HSE06 gives a (0 1 0)-oriented BaAs$_{2}$ surface [Pc, monoclinic] (terminated by half a plane of Ba, with As beneath, from the bulk band edges) an electron affinity of 2.21 eV.